DFT results

Calculations on a free-standing (010) slab of monoclinic (P21/c) HfO2 with 2 cation layers (uncovered surfaces) with one-shot HSE06 on r²SCAN+rVV10 orbitals and geometries (remark: not checked against measurements; it may have no barrier to the lower form; only metastable) yield a surface energy (mean of both faces) of 2.17 J/m2 and an energy relative to the bulk monoclinic (P21/c) phase of 1788.4 meV per cation.